DFT results

r2SCAN+rVV10 predicts that ZnEt2 adsorbed on hydroxylated α-Al2O3(0001), with 15.3 bridging OH per nm² (0.73 intact molecules per nm²) (remark: not checked against measurements) has an adsorption energy (negative if bound) of -0.88 eV. HSE06 hybrid DFT gives a Cu-on-Zr substitution in baddeleyite (zirconium(IV) oxide) (charge +1, spin 1, about C1 symmetry, nucleus: Zr with 7 O at 2.04 to 2.36 Å, 2.36 Å from the atom with the most spin) (remark: hardly checked against measurements for such a metal; a lower, rearranged state exists; the isotropic part is numerically unsure by about 3 MHz; the isotropic part lacks core polarization) a principal ⁹¹Zr hyperfine value (smallest in size) of 8.85 MHz, a principal ⁹¹Zr hyperfine value (middle in size) of 9.59 MHz and a principal ⁹¹Zr hyperfine value (largest in size) of 10.0 MHz. r2SCAN meta-GGA predicts that the H–Be complex (H_i–Be_C) in diamond (carbon) (charge -1, Cs symmetry, atom: the defect's Be, with 1 H and 4 C as neighbours) has an on-site force constant (stiffest axis, with all other atoms held) of 41.9 eV/Å², an on-site force constant (middle axis, with all other atoms held) of 40.3 eV/Å² and an on-site force constant (softest axis, with all other atoms held) of 15.8 eV/Å². optB88-vdW//rev-vdW-DF2 predicts that C2H5(ads) → C2H4(ads) + H(ads) on Si-terminated C54-phase TiSi2(111) (remark: not checked against measurements) has a reaction energy (each species adsorbed separately) of 0.43 eV. CCSD(T)//ωB97X-D3(BJ) gives the vapor-phase elimination of atomic H from GeH(CF3) to give Ge(CF3) (remark: not checked against measurements) a bond dissociation energy at 0 K of 2.94 eV. LAK + Landauer transport gives O solute at the Σ5 (210)[001] STGB in bcc Mo (interstitial, 1.13 solute atoms/nm²) (remark: the same calculation in r2SCAN missed its lab check on pure metals' clean boundaries; may not be converged) a specific resistance added to the clean boundary's of -0.017 fΩ m², a specific resistance of 0.974 fΩ m², a mean electron reflection probability of 53.2 % and a Landauer conductance per area of 0.5459 ×10¹⁵ S/m². CCSD(T)//ωB97X-D3(BJ) gives gaseous IrF3Cl (name: chlorotrifluoroiridium) (remark: not checked against measurements; a ground state's spin is unsure) an adiabatic ionization energy of 11.45 eV. r2SCAN+rVV10 predicts that 6.25 cat.% Al-doped tetragonal HfO2 (P42/nmc) with 1.56% compensating plus 3.12% uncompensated vacancies on the O sites (unstressed, disorder represented by a single Hf30Al2O61 quasirandom cell) (remark: the tetragonal cell is distorted, and is tetragonal only on average) has an effective coordination number of Al of 4.0, a mean bond length of Al of 1.793 Å, an effective coordination number of Hf of 6.4, a mean bond length of Hf of 2.130 Å, an effective coordination number of O of 3.2 and a mean bond length of O of 2.101 Å. rev-vdW-DF2 predicts that Ti(CH3)Br3 adsorbed on Al-terminated Al3Ti(110) has a longest C-H bond length within the adsorbate of 1.11 Å. transition-state theory on rev-vdW-DF2//r2SCAN+rVV10 gives the reaction GeH3C4H9(g) → GeH2C4H9* + H* (dissociative adsorption) at the two atoms of one dimer (bare Si and bare Si) on clean Si(001)-2×1 (2.36 nm² cell) (remark: r2SCAN+rVV10 missed its lab check on barriers) a log10 of the rate constant of crossing the barrier in s⁻¹ (from the adsorbed state, 400 °C) of 9.9, a log10 of the rate constant of crossing the barrier in s⁻¹ (from the adsorbed state, 600 °C) of 10.4, a log10 of the rate constant of crossing the barrier in s⁻¹ (from the adsorbed state, 800 °C) of 10.7 and a log10 of the rate constant of crossing the barrier in s⁻¹ (from the adsorbed state, 1000 °C) of 11.0. rev-vdW-DF2 gives the elementary step *AlH2(N(CH3)3) → *AlH2 + *N(CH3)3 on the (111) surface of copper (remark: this method puts whole depositions too far uphill) a reaction energy (each species adsorbed separately) of 0.42 eV. r2SCAN meta-GGA gives Ca-doped tetragonal (P42/nmc) HfO2 with Ca on 3.12% of cation sites and compensating vacancies on 1.56% of O sites (polar-phase (111) in-plane lattice, ε∥ = 0%, this phase in its lowest-energy epitaxial orientation, single quasirandom Hf31CaO63 supercell) (remark: not checked against measurements; the tetragonal cell is distorted, and is tetragonal only on average) a shortest edge of the pseudocubic cell of 5.077 Å, a middle edge of the pseudocubic cell of 5.090 Å and a longest edge of the pseudocubic cell of 5.186 Å. LAK on r2SCAN geometries gives an O atom (neighbours Ga at 1.81 Å (which has 3 O), In at 2.12 Å (6 O), Ga at 2.12 Å (5 O); 5.46 Å from the defect) at an O vacancy holding one H (charge 0; as H on metal; the missing O was bonded to 1 In and 3 Zn; nearest metals Zn at 1.9 Å, Zn at 2.2 Å, In at 2.2 Å, Zn at 2.4 Å and Zn at 3.2 Å) in In-Ga-Zn oxide (amorphous, 2:1:3 metal atomic ratio) (remark: not checked against measurements; a learned potential made the glass; it may ionize in a larger cell; this form is never the stable one in HSE06) an isotropic ¹⁷O hyperfine coupling of -44.0 MHz, a principal ¹⁷O hyperfine value (smallest in size) of -31.8 MHz, a principal ¹⁷O hyperfine value (middle in size) of -32.2 MHz and a principal ¹⁷O hyperfine value (largest in size) of -68.0 MHz. transition-state theory on rev-vdW-DF2//r2SCAN+rVV10 gives the reaction SiH3* → SiH2* + H* (decomposition of an adsorbed fragment; the group's H moves to a surface Si atom that is three or more bonds from its site, and its Si atom bonds to a surface Si atom that is bonded to its site) at the two atoms of one dimer (Si-SiH3 and Si-H) on otherwise uncovered Si(001)-2×1 surface, one Ge atom buried just below the reacting site (surface cell area 2.36 nm²) (remark: r2SCAN+rVV10 missed its lab check on barriers; a bare dimer is flat rather than buckled in some state; a spin crossing wasn't calculated; a structure isn't fully relaxed) a log10 of the rate constant of crossing the barrier in s⁻¹ (400 °C) of 4.9, a log10 of the rate constant of crossing the barrier in s⁻¹ (600 °C) of 6.6, a log10 of the rate constant of crossing the barrier in s⁻¹ (800 °C) of 7.7 and a log10 of the rate constant of crossing the barrier in s⁻¹ (1000 °C) of 8.5. HSE06 hybrid DFT predicts that Al_Ga + H near the interface of amorphous SiO2 on amorphous InGaZnO4 (0.3 Å deep in a-InGaZnO4, measured from interface 1) (remark: one site in one model; shallow levels aren't counted) has a stable charge across the gap of amorphous InGaZnO4 of 1 e. optB88-vdW//rev-vdW-DF2 gives CH3C(CH)O on the Al/Rh-terminated (110) surface of RhAl (remark: the same calculation in rev-vdW-DF2 missed its lab check) a formation energy (against CH4(g), H2O(g) and H2(g)) of 2.44 eV. r2SCAN meta-GGA predicts that an In atom (with a share of the trapped electrons; neighbours O at 2.10, 2.14 and 2.19 Å; nearest metal Ga at 2.64 Å; 2.02 Å from the defect) at an O vacancy (charge 0; the missing O was bonded to 1 In and 2 Ga; nearest metals Ga at 2.0 Å, In at 2.0 Å, Ga at 2.7 Å, Ga at 3.2 Å and In at 3.5 Å) in amorphous In-Ga oxide (In:Ga = 3:1) (remark: such values missed their lab check, which had only other elements; a learned potential made the glass) has a quadrupole coupling C_Q of ¹¹⁵In of -392 MHz and a field-gradient asymmetry η of 0.21. HISS gives an O vacancy with added H and F near the interface of amorphous HfO2 on amorphous InGaZn4O7 (0.6 Å deep in a-InGaZn4O7, measured from interface 1) (remark: one site in one model; a metastable level in HSE06; the same calculation in HSE06 missed its lab check) a transition level above valence band of amorphous InGaZn4O7 (+1/0) of 1.20 eV. r2SCAN meta-GGA predicts that an O atom (bonded to 3 In and 1 Ga; 2.54 Å from the defect) at interstitial H (charge -1; as a hydroxyl; nearest metals In at 2.6 Å, In at 2.7 Å, Ga at 2.8 Å, In at 2.8 Å and In at 3.0 Å) in a-In-Ga-O (cation ratio In:Ga = 1:1) (remark: not checked against measurements; a learned potential made the glass; the structure isn't a minimum in HSE06; metals trap two of the electrons, and in HSE06 such forms are almost never as stable as charge +1; includes a lasting rearrangement of the glass; without the cell's charged background, about 0.2 eV higher per unit of positive charge; with the core hole its sign may differ) has an initial-state O 1s binding-energy shift (relative to its element's mean in the defect-free film) of -0.19 eV and an initial-state O 1s binding-energy shift (relative to the same atom without the defect) of -0.20 eV. ωB97M-V/SMD//B3LYP-D4 with no outer waters predicts that the aqueous conversion of [TiF3(OH)2]⁻ (trigonal bipyramidal, singlet) to [TiOF3(H2O)]⁻ (square pyramidal, singlet) (balanced by liquid water) (remark: not checked against measurements) has a standard Gibbs energy change at 25 °C of 1.1 kJ/mol. ωB97M-V//ωB97X-D3(BJ) gives the gas-phase dissociation AlH(OEt)⁺ → Al(OEt)⁺ + H (remark: not checked against measurements) a dissociation energy at 0 K of 3.41 eV. r2SCAN+rVV10 gives HfCl4 on wurtzite ZnO(0001) hydroxylated with 5.6 bridging OH per square nanometre (0.92 intact molecules per nm²) (remark: the slab has an unscreened polarization field; a bond of the surface opens) a deformation energy of the surface of 3.23 eV, a deformation energy of the adsorbate of 2.44 eV, an interaction energy of the deformed adsorbate and surface of -9.49 eV, a nonlocal dispersion term of the adsorption energy of -0.54 eV, a zero-point energy change on adsorption of 0.02 eV and a highest harmonic wavenumber of the adsorbate of 386 cm-1. LAK on r2SCAN geometries gives an In atom (neighbours O at 2.08, 2.08, 2.11 and 2.14 Å; H at 1.97 Å; nearest metal In at 3.00 Å; 1.97 Å from the defect) at interstitial H (charge 0; as H on metal; nearest metals Zn at 1.9 Å, In at 2.0 Å, Ga at 2.6 Å, In at 2.9 Å and Zn at 3.0 Å) in In-Ga-Zn oxide (amorphous, 3:1:2 metal atomic ratio) (remark: a learned potential made the glass; the structure isn't a minimum in HSE06; the isotropic part lacks core polarization; this form is never the stable one in HSE06) an isotropic ¹¹⁵In hyperfine coupling of -203 MHz, a principal ¹¹⁵In hyperfine value (smallest in size) of -164 MHz, a principal ¹¹⁵In hyperfine value (middle in size) of -214 MHz and a principal ¹¹⁵In hyperfine value (largest in size) of -230 MHz. PBEsol ΔSCF on r2SCAN+rVV10 geometries gives a surface Ru atom (bonded to H, 6 Al and 4 Ru; level with the adsorbate-free surface's top heavy atom; one of 2 alike) beside reacted Ru(EtCp)2 (split into C14H17Ru (on Al and Ru) and H (on Ru)) on clean RuAl(110) slab (coverage 1.00 × 10¹⁴ cm⁻²) (remark: its lab check passed, but had no case like this; its calibration, in a metal, may not carry over; other products may be lower) a core-level Ru 3d5/2 binding energy (from the Fermi level, calibrated to one measured line) of 278.61 eV. rev-vdW-DF2 gives solid Ga(C17H32N3)(Me)2 (C17H32N3 has SMILES CCN(CC)C(=NC1CCCCC1)[N-]C1CCCCC1) (molecular crystal, sp. gr. C2/c, Z(primitive) = 2, assumed isotypic with the Al analogue) (remark: this method missed its lab check on differences between like compounds; this functional's sublimation energies depend on the pseudopotentials) a static sublimation energy (no vibrations) of 137.9 kJ/mol, a sublimation enthalpy at 298 K (estimated as the static energy minus 2RT) of 132.9 kJ/mol, an energy to separate the crystal into unrelaxed molecules of 142.0 kJ/mol and an energy change of a free molecule on relaxing from its shape in the crystal of -4.1 kJ/mol. PBE0-D3(BJ) predicts that gaseous MgCp2(CO) has a dipole moment of 0.42 D, a HOMO energy of -6.42 eV, a calculated HOMO-LUMO gap of 6.09 eV, a zero-point energy of 454.7 kJ/mol, a standard entropy at 298 K of 504 J/(mol K) and a harmonic wavenumber of the strongest infrared band of 797 cm-1. transition-state theory on PBEsol gives an isolated Ru adatom at the A-type step (square microfacet) of Ru(0001), with every third edge site occupied by Ti (remark: the same calculation in r2SCAN+rVV10 missed its lab check on barriers; the adatom is metastable, as it's lower once it enters or rearranges the surface; the added element's arrangement is assumed) a rate per path of hopping along the step's foot (25 °C) of 1e-09 s⁻¹, a rate per path of hopping along the step's foot (100 °C) of 2.3e-05 s⁻¹, a rate per path of hopping along the step's foot (250 °C) of 2.1 s⁻¹ and a rate per path of hopping along the step's foot (400 °C) of 1200 s⁻¹. r2SCAN + T-matrix and Boltzmann transport gives a H interstitial defect in zinc-blende carborundum (q = -1, n_def = 1 × 10²⁰ cm⁻³, no scattering by free carriers) (remark: this method missed its lab check on dopants that give free carriers; the defect's scattering is probably a little low; may not be converged in the phonon mesh) a lattice thermal conductivity at 200 K of 541 W/(m K), a lattice thermal conductivity at 400 K of 241 W/(m K) and a lattice thermal conductivity at 600 K of 159 W/(m K). r2SCAN with HSE06 band edges predicts that a C-on-O substitution in tetragonal perovskite barium metatitanate (substitutional on Wyckoff letter c (multiplicity 2), titanium coordination number 2, mean neighbour distance 1.99 Å) (remark: the perfect host is probably unstable at 0 K; the host's gap is unsure) has a transition level above valence band (+4/0) of 2.37 eV and a transition level below conduction band (+4/0) of 0.94 eV. ωB97M-V/SMD//B3LYP-D4 predicts that the oxidation of the Ge–Ge bond in the germanium cluster model GeH2(GeH3)–GeH3 by peracetic acid in aqueous solution (etchant conc. 1 M, single-step oxidation, 3 added explicit H₂O) (remark: this method missed its lab check; probably too high, as this functional overestimates saddles with a long O-O bond) has a Gibbs energy of the transition state relative to the separated reactants (2 Ge-O bonds form, Ge-Ge breaks and O-O breaks, 25 °C) of 156.9 kJ/mol. r2SCAN+rVV10 predicts that the reaction Si2H5* → SiH* + SiH4(g) (elimination from an adsorbed fragment; the group's SiH3 leaves with one of its own H atoms) at two bonded surface atoms (Ge-Si2H5 and Ge-H) on otherwise H-covered Ge(110) (1.36 nm² cell) has a Si-H distance at the transition state (a bond that the reaction forms) of 1.52 Å, a Si-Si distance at the transition state (a bond that the reaction breaks) of 2.92 Å, a Si-H distance at the transition state (a bond that the reaction breaks) of 1.97 Å and a lower bound on the transition state's imaginary frequency of 59 cm-1. DFT-LDA gives anatase TiO2 with 1 Dy for Ti and 1 Ta for Ti in 8 formula units (lowest arrangement found, stress-free, space group Cm, the ideal anatase cell's axes a ≤ b) (remark: not checked against measurements; functionals disagree on whether it's polar; the cell is polar, so this may be a frozen ferroelectric's response; includes local shifts around the defects) an ionic polarization from formal charges of 4.9 μC/cm².